Computed values

Ir$_2$CoScB$_2$ in Cccm, No. 66 (ε$_{biax}$ = -2% in the (010) plane) was studied in r²SCAN, where its volume equals 11.7 Å³/atom.

Within r²SCAN, Al$_3$Cu$_2$RhZr$_3$ in P$\bar{6}$2m, No. 189 is found to have a resistivity ρ at 300 K of 57.6 μΩ-cm.

Within HSE, potassium hydrosulfide in P2$_1$/m, No. 11 (ε$_{biax}$ = +1.2% in the (001) plane) is found to have a calculated bandgap energy of 4.33 eV.

Within HSE, MoTaTi$_6$Ge$_4$ in C2/m, No. 12 is found to have a calculated bandgap energy of 0.00 eV.

Within r²SCAN+rVV10, HfZnN$_2$ in P3m1, No. 156 is found to have a calculated minimum direct band gap of 2.960 eV.

PbSnHg$_2$As$_4$ in I$\bar{4}$2m, No. 121 (lattice parameters set to Hg$_2$SnGeAs$_4$ values) was studied in SevenNet-0 (machine-learned potential) (remark: without LO-TO splitting), where its highest optical phonon frequency at Γ equals 224 cm-1.

Within GGA-PBEsol, ScY$_2$MgN in P4/mmm, No. 123 is found to have a lowest ω$_{opt}$(Γ) (< 0 if imaginary) of 116.1 cm-1, an e-ph resistivity at 300 K (I ∥ ab) of 50.67 μΩ-cm, a ρ$_{ph}$(300 K) along c of 57.72 μΩ-cm, an electron-phonon coupling constant λ of 0.346 and an electron mean free path at 300 K of 4.249 nm.

Ni3S in Cmcm (+1.5% biaxial strain in the (001) plane) was studied in PET-OMat-S (machine-learned potential) (remark: without LO-TO splitting), where its highest optical phonon frequency at Γ equals 413 cm-1.

ScRu2Ga in Fm-3m was studied in PET-OMAD-S (machine-learned potential), where its formation energy per atom equals -0.43 eV per atom.

LiScSe$_2$ in P$\bar{3}$m1, No. 164 was studied in HSE, where its calculated bandgap energy equals 1.91 eV.

Within HISS, ZrSi$_2$CGe$_2$ in Imm2, No. 44 is found to have an electronic density of states near the Fermi level (within about 0.2 eV) of 0.253 states/eV per atom.

Within r²SCAN, Al4AsSb3 in Amm2 is found to have a directional harmonic mean hole mass ⟨1/m$_h$*⟩⁻¹ of 0.219 m_e.